Compound; Case; Theory; Remark; Result
splitting of the B(OH)2-OSi(OH)3 cluster (borosilicate glass model) at its B-O linkage by F⁻ in aqueous medium; 1 further explicit water, etchant at 1 mol/L, associative path; LC-ωPBE-D3(BJ)/SMD//B3LYP-D4; "this method missed its lab check; the change with temperature is unreliable; with so few waters the barrier may be far off"; decadic logarithm of the Eyring–Polanyi rate per bond in s⁻¹ at 80 °C with etchant at 1 mol dm⁻³ 0.4
aqueous etch step in which water breaks the Si-O bond of the Sn-silicate cluster Si(OH)3-OSn(OH)3 with the aid of H3PO4; 3 further explicit waters, etchant at 1 mol/L, associative path; LC-ωPBE-D3(BJ)/SMD//B3LYP-D4; "this method missed its lab check; the change with temperature is unreliable; the metal has fewer neighbors than in many solids, so may react far more easily than its film; the metal may hold too few waters; forms with a further bridge, which can be much lower, were left out"; "decadic logarithm of the Eyring–Polanyi rate per bond in s⁻¹ at 80 °C with etchant at 1 mol dm⁻³ 1.5; decadic logarithm of the Eyring–Polanyi rate per bond in s⁻¹ at 160 °C with etchant at 1 mol dm⁻³ 3.5"
aqueous Ga(OH)F(H2O)-NHGa(OH)2(H2O) + F⁻ reaction (Ga–N cleavage, GaN cluster model); 3 further explicit waters, etchant at 1 mol/L, a path on which the metal first binds the new group; r2SCAN-D4/SMD//B3LYP-D4; "this method missed its lab check; the change with temperature is unreliable; the metal has fewer neighbors than in many solids, so may react far more easily than its film; the metal may hold too few waters; ωB97M-V's barriers on metals are below measured ones; forms with a further bridge, which can be much lower, were left out"; decadic logarithm of the Eyring–Polanyi rate per bond in s⁻¹ at 80 °C with etchant at 1 mol dm⁻³ 5.2
tin-oxo resist model compound Sn(CH3)(OH)2-OSn(OH)2CH3 undergoing Sn–O cleavage by HCl in aqueous medium; 3 further explicit waters, etchant at 1 mol/L, its parts already together, a path on which the metal first binds the new group; LC-ωPBE-D3(BJ)/SMD//B3LYP-D4; "this method missed its lab check; the change with temperature is unreliable; the vibrations don't confirm a saddle; the metal has fewer neighbors than in many solids, so may react far more easily than its film; the metal may hold too few waters; ωB97M-V's barriers on metals are below measured ones; forms with a further bridge, which can be much lower, were left out"; log10 of the per-bond transition state theory rate in s⁻¹ at 80 °C with 1 M preformed etchant complex 10.3
H3PO4-induced splitting of SiH2(GeH3)-OH (SiGe model cluster) at its Si–O bond under aqueous conditions; 3 further explicit waters, etchant at 1 mol/L, direct path with no adduct; r2SCAN-D4/SMD//B3LYP-D4; "this method missed its lab check; the change with temperature is unreliable"; "decadic logarithm of the Eyring–Polanyi rate per bond in s⁻¹ at 80 °C with etchant at 1 mol dm⁻³ 2.4; decadic logarithm of the Eyring–Polanyi rate per bond in s⁻¹ at 160 °C with etchant at 1 mol dm⁻³ 2.5"
the aqueous cleavage of the In-As bond of InCl2(H2O)-AsH2 (a cluster model of InAs) by H3PO4; 3 further explicit waters, etchant at 1 mol/L, a path on which the metal first binds the new group; LC-ωPBE-D3(BJ)/SMD//B3LYP-D4; "this method missed its lab check; the change with temperature is unreliable; the metal has fewer neighbors than in many solids, so may react far more easily than its film; the metal may hold too few waters; ωB97M-V's barriers on metals are below measured ones"; decadic logarithm of the Eyring–Polanyi rate per bond in s⁻¹ at 80 °C with etchant at 1 mol dm⁻³ 4.0
the aqueous oxidation of the Si-As bond of SiH2(OH)-AsH2 (a cluster model of arsenic-doped silicon) by H2SO5; 3 further explicit waters, etchant at 1 mol/L, its parts already together, multistep oxidation; ωB97M-V/C-PCM//B3LYP-D4; "this method missed its lab check; the change with temperature is unreliable; B3LYP-D4 and ωB97M-V disagree, so the saddle may be misplaced"; "log10 of the per-bond transition state theory rate in s⁻¹ at 80 °C with 1 M preformed etchant complex -2.2; log10 of the per-bond transition state theory rate in s⁻¹ at 130 °C with 1 M preformed etchant complex -1.5"
aqueous cleavage of the Si-O bond of Si(C(CH3)3)(OH)2-OSiH3 (a cluster model of a low-k film or a silane's monolayer) by acid hydrolysis with H3O⁺; 3 further explicit waters, etchant at 1 mol/L, associative path; PBE0-D3(BJ)/SMD//B3LYP-D4; "this method missed its lab check; the change with temperature is unreliable; probably too high, as the hydronium must stay beside the bond"; "decadic logarithm of the Eyring–Polanyi rate per bond in s⁻¹ at 80 °C with etchant at 1 mol dm⁻³ -4.5; decadic logarithm of the Eyring–Polanyi rate per bond in s⁻¹ at 160 °C with etchant at 1 mol dm⁻³ -3.2"
reaction of the HF2⁻ anion with Sc(OH)F(H2O)–OSc(OH)2(H2O) (model compound for Sc2O3) that cleaves the Sc–O linkage in water; 3 further explicit waters, etchant at 1 mol/L, a path on which the metal first binds the new group; ωB97M-V/C-PCM//B3LYP-D4; "this method missed its lab check; the metal has fewer neighbors than in many solids, so may react far more easily than its film; the metal may hold too few waters; ωB97M-V's barriers on metals are below measured ones; forms with a further bridge, which can be much lower, were left out"; decadic logarithm of the Eyring–Polanyi rate per bond in s⁻¹ at 25 °C with etchant at 1 mol dm⁻³ 1.9
the aqueous cleavage of the Mo-O bond of MoO2(OH)-OMoO2OH (a cluster model of MoO3) by HF2⁻; no further explicit waters, etchant at 1 mol/L, a path on which the metal first binds the new group; r2SCAN-D4/SMD//B3LYP-D4; "this method missed its lab check; the change with temperature is unreliable; another path, with a much lower barrier, may be taken instead; the metal has fewer neighbors than in many solids, so may react far more easily than its film; the metal may hold too few waters; with so few waters the barrier may be far off; ωB97M-V's barriers on metals are below measured ones; forms with a further bridge, which can be much lower, were left out"; decadic logarithm of the Eyring–Polanyi rate per bond in s⁻¹ at 80 °C with etchant at 1 mol dm⁻³ 11.0
the aqueous oxidation of the Si-Si bond of SiH(OSiH3)(SiH3)-SiH3 (a cluster model of silicon's native oxide) by H2O2 with NH3; 3 further explicit waters, etchant at 1 mol/L, its parts already together, multistep oxidation; PBE0-D3(BJ)/SMD//B3LYP-D4; "this method missed its lab check; the change with temperature is unreliable"; log10 of the per-bond transition state theory rate in s⁻¹ at 80 °C with 1 M preformed etchant complex 5.3
aqueous ScCl2(H2O)-NHSc(OH)2(H2O) + F⁻ reaction (Sc–N cleavage, ScN cluster model); 3 further explicit waters, etchant at 1 mol/L, a path on which the metal first binds the new group; r2SCAN-D4/SMD//B3LYP-D4; "this method missed its lab check; the change with temperature is unreliable; the metal has fewer neighbors than in many solids, so may react far more easily than its film; the metal may hold too few waters; ωB97M-V's barriers on metals are below measured ones; forms with a further bridge, which can be much lower, were left out"; decadic logarithm of the Eyring–Polanyi rate per bond in s⁻¹ at 80 °C with etchant at 1 mol dm⁻³ 5.1
aqueous cleavage of the Si-H bond of SiH(NH2)2-H (a cluster model of hydrogen-rich nitride or polysilazane) by HF; 3 further explicit waters, etchant at 1 mol/L, associative path; r2SCAN-D4/SMD//B3LYP-D4; "this method missed its lab check; the change with temperature is unreliable; probably overstates the barrier, as another protonated group would leave first"; decadic logarithm of the Eyring–Polanyi rate per bond in s⁻¹ at 80 °C with etchant at 1 mol dm⁻³ 1.4
the aqueous cleavage of the Si-O bond of SiF3-OHf(OH)3 (a cluster model of a silicate of Hf) by F⁻; 3 further explicit waters, etchant at 1 mol/L, associative path; ωB97M-V/C-PCM//B3LYP-D4; "this method missed its lab check; the change with temperature is unreliable; the metal has fewer neighbors than in many solids, so may react far more easily than its film; the metal may hold too few waters; forms with a further bridge, which can be much lower, were left out"; decadic logarithm of the Eyring–Polanyi rate per bond in s⁻¹ at 80 °C with etchant at 1 mol dm⁻³ 6.1
Si-Br hydrolysis of Si(SiH3)3-Br by H2O (halogen-etched Si cluster model, aqueous); 4 further explicit waters, in pure water, associative path; PBE0-D3(BJ)/SMD//B3LYP-D4; "this method missed its lab check; the change with temperature is unreliable; rough, as its top isn't a saddle"; "log10(k_Eyring/s⁻¹) per bond at 80 °C in pure water 5.7; log10(k_Eyring/s⁻¹) per bond at 160 °C in pure water 5.6"
aqueous cleavage of the Si-Ge bond of SiH2-Ge on an edge of a ten-atom cage cut from silicon and capped with H, as on a (100) face, with Si elsewhere (a cluster model of SiGe) by HF; 3 further explicit waters, etchant at 1 mol/L, associative path; ωB97M-V/C-PCM//B3LYP-D4; "this method missed its lab check; the change with temperature is unreliable; rough, as its top isn't a saddle; ωB97M-V's barriers for Ge and SiGe are far above those from measured etch rates"; decadic logarithm of the Eyring–Polanyi rate per bond in s⁻¹ at 80 °C with etchant at 1 mol dm⁻³ -5.2
the aqueous cleavage of the Hf-O bond of Hf(OH)3-OHf(OH)3 (a cluster model of HfO2) by HF2⁻; no further explicit waters, etchant at 1 mol/L, a path on which the metal first binds the new group; ωB97M-V/C-PCM//B3LYP-D4; "this method missed its lab check; the change with temperature is unreliable; a lower path may exist; the metal has fewer neighbors than in many solids, so may react far more easily than its film; the metal may hold too few waters; with so few waters the barrier may be far off; ωB97M-V's barriers on metals are below measured ones; forms with a further bridge, which can be much lower, were left out"; decadic logarithm of the Eyring–Polanyi rate per bond in s⁻¹ at 80 °C with etchant at 1 mol dm⁻³ 1.3
HF-mediated Si–N bond cleavage in the Si(NH2)3-NH2 cluster model of SiN_x in water; no further explicit waters, etchant at 1 mol/L, associative path; ωB97M-V/C-PCM//B3LYP-D4; "this method missed its lab check; the change with temperature is unreliable; ωB97M-V's Si-N barriers are far below those from measured etch rates"; decadic logarithm of the Eyring–Polanyi rate per bond in s⁻¹ at 80 °C with etchant at 1 mol dm⁻³ 7.6
aqueous-phase reaction of OH⁻/N(CH3)4⁺ with the low-k OSG model cluster Si(CH3)2(OH)–OSi(OH)3 that breaks the Si–O bond; 3 further explicit waters, etchant at 1 mol/L, its parts already together, associative path; r2SCAN-D4/SMD//B3LYP-D4; "this method missed its lab check; the change with temperature is unreliable"; log10 of the per-bond transition state theory rate in s⁻¹ at 80 °C with 1 M preformed etchant complex -0.8
Si(GeH3)2(OH)–GeH3 + H2O (aqueous Si–Ge cleavage assisted by NH3, SiGe cluster model); 3 further explicit waters, etchant at 1 mol/L, direct path with no adduct; PBE0-D3(BJ)/SMD//B3LYP-D4; "this method missed its lab check; the change with temperature is unreliable; ωB97M-V's barriers for Ge and SiGe are far above those from measured etch rates"; decadic logarithm of the Eyring–Polanyi rate per bond in s⁻¹ at 80 °C with etchant at 1 mol dm⁻³ 3.4
Si(SiH3)3–Cl + HF reaction in water (Si–Cl cleavage, cluster model of Si following a halogen etch); 2 further explicit waters, etchant at 1 mol/L, associative path; r2SCAN-D4/SMD//B3LYP-D4; "this method missed its lab check; the change with temperature is unreliable"; decadic logarithm of the Eyring–Polanyi rate per bond in s⁻¹ at 80 °C with etchant at 1 mol dm⁻³ 2.6
hydrolysis of the Ge–Si bond in the SiGe cluster model Ge(SiH3)(OH)2-SiH3 by H2O in aqueous solution; 4 further explicit waters, in pure water, associative path; r2SCAN-D4/SMD//B3LYP-D4; "this method missed its lab check; the change with temperature is unreliable; ωB97M-V's barriers for Ge and SiGe are far above those from measured etch rates"; "log10(k_Eyring/s⁻¹) per bond at 80 °C in pure water -9.5; log10(k_Eyring/s⁻¹) per bond at 160 °C in pure water -7.2"
the aqueous cleavage of the In-N bond of In(OH)2(H2O)-NHIn(OH)2(H2O) (a cluster model of InN) by H3PO4; 3 further explicit waters, etchant at 1 mol/L, a path on which the metal first binds the new group; r2SCAN-D4/SMD//B3LYP-D4; "this method missed its lab check; the metal has fewer neighbors than in many solids, so may react far more easily than its film; the metal may hold too few waters; ωB97M-V's barriers on metals are below measured ones; forms with a further bridge, which can be much lower, were left out"; decadic logarithm of the Eyring–Polanyi rate per bond in s⁻¹ at 25 °C with etchant at 1 mol dm⁻³ -0.1
H2SO4-induced splitting of Zr(OH)3-OZr(OH)3 (ZrO2 model cluster) at its Zr–O bond under aqueous conditions; 3 further explicit waters, etchant at 1 mol/L, its parts already together, a path on which the metal first binds the new group; r2SCAN-D4/SMD//B3LYP-D4; "this method missed its lab check; the metal has fewer neighbors than in many solids, so may react far more easily than its film; the metal may hold too few waters; ωB97M-V's barriers on metals are below measured ones; forms with a further bridge, which can be much lower, were left out"; log10 of the per-bond transition state theory rate in s⁻¹ at 25 °C with 1 M preformed etchant complex 4.2